- Sr3Ga3Ge2TaO14 (P321): at 0 K, r2SCAN maximum clamped Pockels coefficient r^S 0.73 pm/V, largest clamped electro-optic figure of merit n³r/ε with ε along the field 0.39 pm/V, maximum clamped electro-optic figure of merit n³r 4.44 pm/V
- Te₂SeO₇ (Pmn2₁): at 0 K, r2SCAN+rVV10 maximum clamped Pockels coefficient r^S 6.57 pm/V, maximum clamped electro-optic figure of merit n³r 52.9 pm/V, n³r^S/ε in the optimum orientation (ε ∥ applied field) 3.49 pm/V